When Ni9Y2Ca (R3m) is calculated with r2SCAN, the NN Ni–Ni separation is 2.41 Å, the dNN(Ca–Ni) is 2.84 Å and the dNN(Y–Ni) is 2.84 Å.

When Y2CTe (R-3m) is calculated with r2SCAN, the Y 4d orbital occupancy per atom is 1.9, the C 2p orbital occupancy per atom is 3.4, the mean energy of the filled carbon 2p states measured from the Fermi level is -1.54 eV, the Te 5s orbital occupancy per atom is 1.6, the mean energy of the filled tellurium 5s states measured from the Fermi level is -11.49 eV and the Te 5p orbital occupancy per atom is 4.6.

We ran r²SCAN+rVV10 on LaZn3Sb3 (P63/mmc) and found that its lanthanum electric field gradient (Vzz) is 4.12 ×10²¹ V/m², its η of the EFG at La is 0.00, its absolute value of eQV_zz/h at the lanthanum nucleus is 20.5 MHz and its maximum lanthanum nuclear quadrupole resonance (NQR) frequency is 4.39 MHz.

We ran r2SCAN on Ir3Te2Se4 (C2/m) and found that its shear modulus is 58.2 GPa, its E is 148 GPa, its Poisson's ratio σ is 0.27, its D_calc is 10.2 g/cm3, its B is 102 GPa and its A^U is 0.82.